## Ca2NF (Fd-3m, No. 227), (001) slab, 4.9 Å film
r2SCAN results
theoretical band gap: 1.38 eV

## Pd3NiSb8 (R-3), (0001) surface, 3.7 Å film
HSE06 results
theoretical band gap: 0.00 eV

## In5P4As (R-3m), (11-20) surface, 5.8 Å film
r2SCAN results
theoretical band gap: 0.00 eV

## RbCaCl3 (P4/mbm, No. 127), (101) slab, 4.4 Å film
HSE12 results
theoretical band gap: 6.76 eV

## BaPbI (R-3m), sheet, 2 layers
HSE03 results
theoretical band gap: 0.00 eV

## Ti5NbCo6 (Immm, No. 71)
r²SCAN+rVV10 results
theoretical band gap: 0.00 eV

## IrAu2Zn5 (I4/mmm, No. 139), (100) slab, 6.0 Å film
LDA results
theoretical band gap: 0.00 eV

## ordered Ga0.2Al0.8P0.8As0.2 (Cm, No. 8), (010) slab, 3.9 Å film
HSE06 results
theoretical band gap: 2.88 eV